Calculated properties

crystal, case, method, remark, bond distance R(N–H) [Å], minimum bond distance r_min(N–C) [Å], longest N-C bond distance [Å], bond distance R(N–Hf) [Å], H···A contact length of the donated hydrogen bond (A = O) [Å], height h above the top non-H atom of the adsorbate-free slab [Å]
α-cristobalite SiO2(101) with 4.9 Q³ silanols/nm², "N atom (in C16H41HfN4; bonded to H, 2 C and Hf; donating an H bond to O) of reacted Hf(NEt2)4 (turned into C16H41HfN4 (with H from the slab, on O)), coverage 0.61 per nm²", r2SCAN+rVV10, other products may be lower, 1.02, 1.48, 1.49, 2.45, 2.18, 2.0